DFT results

Q: What does GGA-PBEsol give for the Zr₄AlAs(101) surface [P4/mcc, tetragonal] (4.2 Å thick film)?
A: The work function is 3.88 eV.

Task: estimate the GGA-PBEsol result for Ca₃Pd₄Sn₂ [C2/m, monoclinic] (remark: doubtful).
Answer: density of states within about 0.2 eV of the Fermi level 0.428 states/eV per atom

Task: estimate the r2SCAN meta-GGA result for C_Si (next to 8 Mo and 2 Si) in Mo₅Si₃ [C2/c, monoclinic] (substituted fraction x = 1/12).
Answer: substitution energy 3.07 eV

Q: What does AM05 give for the KBaSb(101̄0) surface [P6₃/mmc, hexagonal] (10.3 Å thick film)?
A: The work function is 2.64 eV.

Q: What does r²SCAN+D3(BJ) give for a neutral Au vacancy (site 1 of 2) in AuGaTe2 [P1] (32-atom cell, from the pure elements)?
A: The formation energy is 0.51 eV.

Task: estimate the r2SCAN meta-GGA result for a neutral Ca-on-La antisite (site 1 of 4) in CaLa9Y2 [P4/mmm] (24-atom cell).
Answer: density of states within about 0.4 eV of the Fermi level 1.429 states/eV per atom

Task: estimate the WC result for a film with its surfaces parallel to the (001) planes of AgSnMnTe₃ (approximately 9 Å thick, indexed in the ordered unit cell, with S on the outermost Te sites).
Answer: net magnetic moment 0.67 μB per atom

Task: estimate the r2SCAN meta-GGA result for V_Al⁰ (next to 6 Al and 6 Cu) in Ag₂Cu₂Al₃ [R3m, rhombohedral] (28-atom supercell).
Answer: density of states within about 0.4 eV of the Fermi level 0.291 states/eV per atom

Task: estimate the DFT-LDA result for the (001) surface of SrOsO3 [C2/m] (12.3 Å film).
Answer: ionization potential 4.10 eV

Q: What does PET-OMat-S (machine-learned potential) give for Ru4Co3NiAl8 [I4/mmm]?
A: The formation energy is -0.66 eV per atom.

Q: What does r2SCAN meta-GGA give for Ca₄Pd₃PtIn₂ [P1, triclinic]?
A: The formation energy is -0.83 eV per atom.

Task: estimate the PET-OMat-S (machine-learned potential) result for W_Pd in FeSi-type PdAl (substituted fraction x = 1/16).
Answer: substitution energy 3.41 eV

Q: What does GGA-PBEsol give for the AgCu₃Al₂(112̄0) surface [P3m1, trigonal] (8.2 Å thick film)?
A: The work function is 4.46 eV.

Q: What does HSE06 hybrid DFT give for the Ta₂VO₆(112̄0) surface [P3̄1m, trigonal] (10.3 Å thick film) (remark: doubtful: it includes the strain energy of another functional's geometry)?
A: The surface energy is 1.38 J/m².

Task: estimate the v2-sregTM result for Ga₄PSb₃ [Cm, monoclinic].
Answer: density of states within about 0.4 eV of the Fermi level 0.049 states/eV per atom

Task: estimate the r2SCAN meta-GGA result for V_Li⁰ in LiCuAl₂Se₄ [I4̄, tetragonal] (64-atom supercell, referenced to the pure elements).
Answer: formation energy 2.86 eV

Task: estimate the SOGGA result for the (110) surface of Na2LiCoH6 [Fm-3m] (7.4 Å film).
Answer: electron affinity 2.73 eV

Task: estimate the PET-OMat-S (machine-learned potential) result for Bi₃AsSe₂ [C2/c, monoclinic] (remark: doubtful: it relaxed to a cell whose proportions differ from the given one's by over 8%).
Answer: bulk modulus 48 GPa

Q: What does GGA-PBEsol give for Bi₅Se₈ [F4̄3m, cubic]?
A: The bulk modulus is 29 GPa.

Task: estimate the GGA-PBEsol result for a neutral Co-on-Sn antisite in Zr6CoSn2 [P-62m] (27-atom cell, from the pure elements).
Answer: formation energy 1.85 eV

Q: What does HSE06 hybrid DFT give for a neutral Ag-on-Se antisite (next to 1 Ag, 2 Na and 3 Y) in NaY2AgSe4 [P2/m] (32-atom cell) (remark: doubtful)?
A: The net spin moment of the cell is 0.000 μB and the largest spin moment on one atom is 0.000 μB.

Q: What does MGGAC give for the Nb₂CrMn(110) surface [Fm3̄m, cubic] (4.3 Å thick film)?
A: The density of states within about 0.2 eV of the Fermi level is 0.855 states/eV per atom, the spin polarisation near the Fermi level is -12.60 % and the largest spin moment on one atom is 3.247 μB.

Task: estimate the r²SCAN+rVV10 result for V_H⁰ (site 2 of 3) in LiH₃NI [P2₁, monoclinic] (48-atom supercell, referenced to the pure elements).
Answer: formation energy 2.53 eV

Task: estimate the GGA-PBEsol result for a film with its surfaces parallel to the (0001) planes of VCo₃ (thickness ≈ 14 Å, Ru substituted for the outermost Co).
Answer: mean distance to the nearest neighbour 2.412 Å, height between the outermost atoms 12.25 Å and distance from a replaced site to the nearest atom of the rest of the film 2.471 Å